First-principles data

We ran DFT-PBE on orthorhombic MnSrCO₂ (Pmmm) (under uniaxial strain of +2% in the [100] direction, other dimensions fixed) and found that its density of states within about 0.4 eV of the Fermi level is 0.318 states/eV per atom and its largest spin moment on one atom is 1.907 μB.

When rhombohedral Mn₂₃B₃C₃ (R3m) is calculated with DFT-PBE, the magnetic moment is 0.49 μB/atom.

We ran PET-OMAD-S (machine-learned potential) on monoclinic ordered Cd₀.₇₅Zn₀.₂₅Te (Cm) (-1.5% (001) biaxial strain) and found that its energy relative to the unstrained cell is 2.689 meV/atom and its mean in-plane stress, positive in tension is -0.884 GPa.

When rhombohedral niobium vanadium carbide (NbVC₂) (R3m) is calculated with PET-OMAD-S (machine-learned potential), the volume is 12.5 Å³/atom.

We ran r2SCAN+SOC on tetragonal zinc copper sulfide (ZnCuS₂) (P4/nmm) (under 2 GPa pressure) and found that its density of states within about 0.2 eV of the Fermi level is 0.358 states/eV per atom.

We ran DFT-PBEsol on WMoN (I41md) and found that its volume is 11.9 Å³/atom.

When cubic AgCu₂Al intermetallic (F-43m) is calculated with DFT (r2SCAN), the density of states within about 0.2 eV of the Fermi level is 0.251 states/eV per atom and the mean Fermi velocity is 12.99 10⁵ m/s.

We ran PBE+D3(BJ)+SOC on trigonal gold aluminum selenide (AuAlSe₂) (P3m1) (in the AuGaSe₂ lattice) and found that its density of states within about 0.2 eV of the Fermi level is 0.194 states/eV per atom and its mean Fermi velocity is 3.131 10⁵ m/s.